r2SCAN+rVV10 gives a shorted capacitor of polar (Pca21) Hf0.5Zr0.5O2 (001) between Mo(110) electrodes (8 cation planes thick, ordered alloy, bcc Mo strained to fit the film, abrupt single-domain model, polarization counted from cubic fluorite, with Nb in place of the metal of the electrode's first plane at its top interface, polarized toward the top interface, at the interface that the polarization points toward) (remark: not checked against measurements; the film reconstructed here) an areal density of Hf(film)–Nb(electrode) contacts of 13.9 per nm², a minimum Hf(film)–Nb(electrode) interatomic distance d_min of 2.92 Å and a mean contact distance between the film's hafnium and the electrode's niobium atoms of 3.31 Å.